DFT results

Crystal	Symmetry	System	Method	Cubic forces at classical thermal displacements percent of harmonic	Four phonon percent of heat carrying phonons scattering	Tunnelling percent of conductivity
thorite (ThSiO4)	-	at 600 K	DFT-r2SCAN	18	9	6
Ca2TaWN5	Cmc21	at 300 K	DFT-r2SCAN	15	6	9
GeRuS	Pmn21	at 300 K	DFT-r2SCAN	12	3	0.00
Y2WO6	P2/c	at 300 K	DFT-r2SCAN	13	3	11
CdZnSeS	P3m1	at 300 K	DFT-r2SCAN	23	22	0.00
Ho2SiO4S	Pbcm	at 600 K	DFT-r2SCAN	19	8	23
CaPd(CO3)2	R-3	at 600 K	DFT-r2SCAN	20	26	17
InAlTeO6	P-31c	at 300 K	DFT-r2SCAN	12	3	2
wurtzite-derived Zn2PN3	-	at 300 K	DFT-r2SCAN	13	5	1
TaNSe	R-3m	at 300 K	r2SCAN+rVV10	13	3	0.00
YWN3	Cmcm	at 600 K	DFT-r2SCAN	18	6	4
TaN	I41md	at 300 K	DFT-r2SCAN	9	23	0.00
W3MoSe8	P-6m2	at 300 K	r2SCAN+rVV10	12	2	0.00
ThB4O8	C2/c	at 300 K	DFT-r2SCAN	10	5	4
rhombohedral GeTe	-	at 300 K	r2SCAN+rVV10	22	15	2
inverse spinel CuCo2O4	Imma	at 300 K	r2SCAN+U	16	3	1